[r²SCAN on HSE06 geometries] aluminum nitride, complex of Ge incorporated on the Al sublattice and Zr incorporated on the Al sublattice (Ge_Al–Zr_Al), charge -1, spin 1/2, about Cs symmetry, nucleus: N with 3 Al at 1.85 to 1.89 Å and 1 Zr at 2.14 Å, 2.14 Å from the atom with the most spin, mean of 2 alike (remark: in a test radical the isotropic part was over 25% off the all-electron value): a_iso(¹⁴N) = 2.23 MHz, nitrogen-14 anisotropic hyperfine parameter (A∥ − a)/2 = 1.51 MHz
[PBEsol on HSE06 geometries] disilicon dinitride oxide (space group Cmc2_1), complex of a N antisite on the O site and an O antisite on the N site (N_O–O_N), charge -1, spin 1/2, about C1 symmetry, nucleus: N with 3 Si at 1.72 to 1.75 Å, 1.75 Å from the atom with the most spin, the higher in isotropic coupling's size of 2 such (remark: this charge is never the stable one): a_iso(¹⁴N) = 25.0 MHz, nitrogen-14 anisotropic hyperfine parameter (A∥ − a)/2 = 3.06 MHz, ¹⁴N NQCC = -2.00 MHz, spin-up minus spin-down electron count in the atom's Voronoi cell = 0.064 electrons
[HSE06] h-boron nitride, complex of a B antisite on the N site and a vacant N site (B_N–Va_N), at the measured lattice, charge 0, spin 1/2, about Cs symmetry, nucleus: N with 3 B at 1.44 to 1.45 Å, 3.59 Å from the atom with the most spin, mean of 2 alike: a_iso(¹⁴N) = 2.53 MHz, nitrogen-14 anisotropic hyperfine parameter (A∥ − a)/2 = 0.78 MHz, ¹⁴N NQCC = -0.10 MHz, spin-up minus spin-down electron count in the atom's Voronoi cell = 0.017 electrons, s-orbital spin population in the atom's PAW sphere = 0.001 electrons, local p-channel spin population (PAW-sphere projection) = 0.009 electrons
[DD-PBE0 on HSE06 geometries] gallium nitride, complex of As incorporated on the N sublattice and Ca incorporated on the Ga sublattice (As_N–Ca_Ga), charge +2, spin 1/2, about C1 symmetry, nucleus: N with 4 Ga at 1.94 to 1.97 Å, 3.28 Å from the atom with the most spin: a_iso(¹⁴N) = 8.86 MHz, nitrogen-14 anisotropic hyperfine parameter (A∥ − a)/2 = 3.38 MHz, ¹⁴N NQCC = 0.46 MHz, spin-up minus spin-down electron count in the atom's Voronoi cell = 0.066 electrons
[PBEsol on HSE06 geometries] β-silicon nitride, Hg incorporated on the Si sublattice (Hg_Si), charge -1, spin 1/2, about Cs symmetry, nucleus: N with 3 Si at 1.73 to 1.74 Å, 2.58 Å from the atom with the most spin: a_iso(¹⁴N) = 6.47 MHz, nitrogen-14 anisotropic hyperfine parameter (A∥ − a)/2 = 4.15 MHz, ¹⁴N NQCC = -1.69 MHz, spin-up minus spin-down electron count in the atom's Voronoi cell = 0.080 electrons
[r²SCAN on HSE06 geometries] low quartz (silica), complex of Hf incorporated on the Si sublattice and N incorporated on the O sublattice (Hf_Si–N_O), charge +1, spin 1, about C1 symmetry, nucleus: N with 1 Si at 1.81 Å and 1 Hf at 2.33 Å, part of the defect and with the most spin (remark: in a test radical the isotropic part was over 25% off the all-electron value): a_iso(¹⁴N) = 49.5 MHz, nitrogen-14 anisotropic hyperfine parameter (A∥ − a)/2 = -22.0 MHz
[r²SCAN on HSE06 geometries] rutile GeO2 (space group P42/mnm), N on O's site next to N on O's site, charge +1, spin 1/2, about C1 symmetry, nucleus: N with 1 N at 1.44 Å and 2 Ge at 1.92 to 1.93 Å, part of the defect and with the most spin (remark: this charge is never the stable one; in a test radical the isotropic part was over 25% off the all-electron value): a_iso(¹⁴N) = 59.0 MHz, nitrogen-14 anisotropic hyperfine parameter (A∥ − a)/2 = 37.1 MHz
[r²SCAN on HSE06 geometries] monoclinic HfO2 (space group P21/c), Nb on Hf's site next to interstitial N, charge -1, spin 1/2, about C1 symmetry, nucleus: N with 1 O at 1.43 Å, 1 Nb at 2.10 Å and 2 Hf at 2.12 to 2.18 Å, part of the defect, 2.1 Å from the atom with the most spin (remark: this charge is never the stable one; in a test radical the isotropic part was over 25% off the all-electron value): a_iso(¹⁴N) = -1.63 MHz, nitrogen-14 anisotropic hyperfine parameter (A∥ − a)/2 = 1.24 MHz
[PBEsol on HSE06 geometries] A-type lanthanum oxide, complex of N incorporated on the O sublattice and N incorporated on the O sublattice (N_O–N_O), charge -1, spin 1/2, on the O site with 6 La at a mean 2.73 Å and the O site with 4 La at a mean 2.39 Å, about Cs symmetry, nucleus: N with 4 La at 2.34 to 2.39 Å, part of the defect, 3.12 Å from the atom with the most spin (remark: this charge is never the stable one): a_iso(¹⁴N) = 3.47 MHz, nitrogen-14 anisotropic hyperfine parameter (A∥ − a)/2 = 6.15 MHz, ¹⁴N NQCC = 1.33 MHz, spin-up minus spin-down electron count in the atom's Voronoi cell = 0.136 electrons
[HSE06] monoclinic zirconia, complex of La incorporated on the Zr sublattice and N incorporated on the O sublattice (La_Zr–N_O), charge +3, spin 1/2, on the O site with 3 Zr at a mean 2.09 Å, about C1 symmetry, nucleus: N with 2 O at 1.34 to 1.36 Å, 2 Zr at 2.54 to 2.58 Å and 1 La at 3.00 Å, part of the defect and with the most spin: a_iso(¹⁴N) = 42.5 MHz, nitrogen-14 anisotropic hyperfine parameter (A∥ − a)/2 = 40.9 MHz, ¹⁴N NQCC = 4.87 MHz, asymmetry of the EFG tensor = 0.38, spin-up minus spin-down electron count in the atom's Voronoi cell = 0.660 electrons, s-orbital spin population in the atom's PAW sphere = 0.023 electrons
[r²SCAN on HSE06 geometries] carbon (space group Fd-3m), complex of substitutional N and substitutional S (N_C–S_C), charge 0, spin 1/2, about Cs symmetry, nucleus: N with 3 C at 1.44 to 1.45 Å, part of the defect, 2.13 Å from the atom with the most spin (remark: this charge is never the stable one; in a test radical the isotropic part was over 25% off the all-electron value): a_iso(¹⁴N) = 0.91 MHz, nitrogen-14 anisotropic hyperfine parameter (A∥ − a)/2 = 0.54 MHz